Simulation summary

- La4GePTe2 (P2/m): PBEsol density of states within about 0.4 eV of the Fermi level 0.350 states/eV per atom
- tetragonal YCuS2 (P-4m2): MGGAC calculated smallest direct gap 2.116 eV
- TiMnCo4 (F-43m), +3% biaxial strain in the (001) plane: PBEsol energy relative to the unstrained cell 16.57 meV/atom, mean in-plane stress, positive in tension 7.271 GPa
- tetragonal Ni3Pd (I4/mmm): PET-OMat-S (machine-learned potential) formation energy 0.03 eV per atom
- tetragonal Ir4Mg2SrSi4 (I-42m): HSE06 (remark: doubtful: it includes the strain energy of another functional's geometry) formation energy -0.83 eV per atom
- monoclinic NiPd3Mn2 (C2/m): r2SCAN+SOC density of states within about 0.2 eV of the Fermi level 0.588 states/eV per atom, largest spin moment on one atom 4.093 μB, largest orbital moment on one atom, in size 0.066 μB
- tetragonal InAuSb (I4mm): PBEsol volume 22.5 Å³ per atom
- cubic La2CaO4 (Fd-3m), using the CaY2O4 cell parameters: r2SCAN-L calculated smallest direct gap 3.959 eV
- cubic NpCs2Br6 (Fm-3m): PBEsol (remark: not the ground state) largest spin moment on one atom 2.950 μB, shear modulus (Hill average) 5.53 GPa, Young's modulus (Hill average) 14.07 GPa, elastic constant C11 15.72 GPa, elastic constant C12 7.56 GPa, elastic constant C44 6.78 GPa
- HgZn4S3Se2 (Imm2), -2.4% biaxial strain in the (100) plane: HSE06 calculated smallest direct gap 2.071 eV, energy relative to the unstrained cell 10.16 meV/atom, mean in-plane stress, positive in tension -2.953 GPa
- orthorhombic LiLaSrSTe2 (Cmcm): r2SCAN density 4.864 g/cm³, mean distance to the nearest neighbour 2.792 Å, lattice constant a 4.479 Å, lattice constant b 14.45 Å, lattice constant c 10.99 Å, mean distance from the Li site to its 4 nearest neighbours 2.663 Å
- orthorhombic CdMg3CsP3 (Pmm2): r2SCAN volume 25.4 Å³ per atom